Calculated properties

gaseous Zn(NHtBu) (name: (tert-butylamido)zinc) was studied in ωB97M-V//ωB97X-D3(BJ), where its contribution of zinc 4s atomic orbitals to the molecular orbital that loses an electron on vertical ionization equals 51 % and its contribution of nitrogen 2p atomic orbitals to the molecular orbital that loses an electron on vertical ionization equals 29 %.